{"compound": "La2Fe3Sn5", "space_group": "C2/m, #12", "method": "r²SCAN", "average La Bader charge [e]": 1.42, "average Fe Bader charge [e]": -0.10, "average Sn Bader charge [e]": -0.51}
{"compound": "MnCoSb", "space_group": "P4/nmm, #129", "method": "r²SCAN", "average Mn Bader charge [e]": 0.66, "average Co Bader charge [e]": -0.32, "average Sb Bader charge [e]": -0.34}
{"compound": "SrPt5As2", "space_group": "Immm", "method": "r²SCAN", "average Sr Bader charge [e]": 1.46, "average Pt Bader charge [e]": -0.38, "average As Bader charge [e]": 0.23}
{"compound": "Ti3Zn2Ga", "space_group": "Cmmm", "method": "r²SCAN", "average Ti Bader charge [e]": 1.02, "average Zn Bader charge [e]": -0.95, "average Ga Bader charge [e]": -1.14}
{"compound": "Cs5As2Br12", "space_group": "R-3m, #166", "method": "r2SCAN+rVV10", "average Cs Bader charge [e]": 0.85, "average As Bader charge [e]": 1.07, "average Br Bader charge [e]": -0.53}
{"compound": "Sr2Au4AlSn3", "space_group": "P-4m2, #115", "method": "r²SCAN", "average Sr Bader charge [e]": 1.43, "average Au Bader charge [e]": -1.28, "average Al Bader charge [e]": 1.37, "average Sn Bader charge [e]": 0.30}
{"compound": "K2NpBr6", "space_group": "P-31m, #162", "method": "r2SCAN+rVV10", "average K Bader charge [e]": 0.85, "average Np Bader charge [e]": 2.15, "average Br Bader charge [e]": -0.64}
{"compound": "MgIn5Te8", "space_group": "C2, #5", "method": "r2SCAN+rVV10", "average Mg Bader charge [e]": 1.59, "average In Bader charge [e]": 0.76, "average Te Bader charge [e]": -0.68}
{"compound": "NiV2O4(SeO3)2", "space_group": "P-1", "method": "r2SCAN+U", "average Ni Bader charge [e]": 1.45, "average V Bader charge [e]": 2.33, "average Se Bader charge [e]": 2.15, "average O Bader charge [e]": -1.04}
{"compound": "Ba4PbAt4", "space_group": "C2/m, #12", "method": "r2SCAN+rVV10", "average Ba Bader charge [e]": 1.32, "average Pb Bader charge [e]": -2.12, "average At Bader charge [e]": -0.79}
{"compound": "Cs2SrHgCl6", "space_group": "Fm-3m, #225", "method": "r2SCAN+rVV10", "average Cs Bader charge [e]": 0.89, "average Sr Bader charge [e]": 1.60, "average Hg Bader charge [e]": 1.00, "average Cl Bader charge [e]": -0.73}
{"compound": "Fr3Sb2Cl9", "space_group": "P-3m1", "method": "r2SCAN+rVV10", "average Fr Bader charge [e]": 0.89, "average Sb Bader charge [e]": 1.67, "average Cl Bader charge [e]": -0.67}
{"compound": "Ti13Co8Al9", "space_group": "R3m, #160", "method": "r²SCAN", "average Ti Bader charge [e]": 1.14, "average Co Bader charge [e]": -2.97, "average Al Bader charge [e]": 0.99}
{"compound": "Nb2NiSe5", "space_group": "Cmcm, #63", "method": "r2SCAN+rVV10", "average Ni Bader charge [e]": 0.09, "average Nb Bader charge [e]": 1.66, "average Se Bader charge [e]": -0.68}
{"compound": "Sc5Pd2", "space_group": "Cccm, #66", "method": "r²SCAN", "average Sc Bader charge [e]": 1.17, "average Pd Bader charge [e]": -2.92}
{"compound": "TaTe2", "space_group": "P63/mmc", "method": "r2SCAN+rVV10", "average Ta Bader charge [e]": 1.30, "average Te Bader charge [e]": -0.65}
{"compound": "TlCaMnBr5", "space_group": "C2/c, #15", "method": "r2SCAN+U+rVV10", "average Tl Bader charge [e]": 0.73, "average Ca Bader charge [e]": 1.57, "average Mn Bader charge [e]": 1.32, "average Br Bader charge [e]": -0.72}
{"compound": "Sc4ZnAl3", "space_group": "R-3m", "method": "r²SCAN", "average Sc Bader charge [e]": 1.32, "average Zn Bader charge [e]": -1.22, "average Al Bader charge [e]": -1.36}
{"compound": "SrCuThSe4", "space_group": "P21/m", "method": "r2SCAN+rVV10", "average Sr Bader charge [e]": 1.53, "average Cu Bader charge [e]": 0.33, "average Th Bader charge [e]": 2.21, "average Se Bader charge [e]": -1.02}
{"compound": "Na2SnTeO6", "space_group": "P-31c, #163", "method": "r²SCAN", "average Na Bader charge [e]": 0.89, "average Sn Bader charge [e]": 2.54, "average Te Bader charge [e]": 3.38, "average O Bader charge [e]": -1.28}
{"compound": "RbAgRhF6", "space_group": "P312", "method": "r²SCAN", "average Rb Bader charge [e]": 0.94, "average Ag Bader charge [e]": 0.88, "average Rh Bader charge [e]": 1.97, "average F Bader charge [e]": -0.63}
{"compound": "HfGe2F8", "space_group": "C2/m", "method": "r2SCAN+rVV10", "average Hf Bader charge [e]": 2.93, "average Ge Bader charge [e]": 1.57, "average F Bader charge [e]": -0.76}
{"compound": "RbNdP4O12", "space_group": "P2_1/c, #14", "method": "r²SCAN", "average Rb Bader charge [e]": 0.91, "average Nd Bader charge [e]": 2.41, "average P Bader charge [e]": 3.87, "average O Bader charge [e]": -1.57}
{"compound": "Cs(Cl2)(NO3)2", "space_group": "P-1", "method": "r²SCAN", "average Cs Bader charge [e]": 0.94, "average N Bader charge [e]": 0.92, "average Cl Bader charge [e]": 0.02, "average O Bader charge [e]": -0.47}